{"formula": "CCCHCC on Al/Co-terminated CoAl(110) with 3.3 preadsorbed I atoms/nm²", "case": "A = 0.91 nm²", "xc": "rev-vdW-DF2", "d_min(C–Co), adsorbate C to surface Co [Å]": 1.85, "d_min(C–Al), adsorbate C to surface Al [Å]": 1.97, "longest intra-adsorbate C-C bond length [Å]": 1.44, "intra-adsorbate C–H bond length [Å]": 1.10}